1. ZB InP: GW (G0W0 from LDA) theoretical minimum direct band gap 1.236 eV [expt.: band gap = 1.42 eV (zincblende, 0 K)]
2. alpha-SnO, [001] axis strained uniaxially by +0.8%: DFT (LDA) (remark: without LO-TO splitting) highest-frequency Γ mode without LO–TO splitting 472 cm⁻¹
3. GaAl4As5 in R3m, #160, [0001] axis strained uniaxially by +2.4%: DFT (LDA) theoretical minimum direct band gap 1.222 eV
4. CdZn3O4 in P-4m2, #115: DFT (LDA) (remark: doubtful: it includes the strain energy of another functional's geometry) formation energy -1.58 eV/atom